DFT results

## Mg$_{5}$In in Amm2
r²SCAN results
DOS near E$_{F}$ (about ±0.2 eV): 0.369 states/eV per atom

## Au$_{2}$Ag in I4/mmm
r2SCAN+SOC results
DOS near E$_{F}$ (about ±0.2 eV): 0.296 states/eV per atom
Fermi-surface average of v$_{F}$: 11.07 10⁵ m/s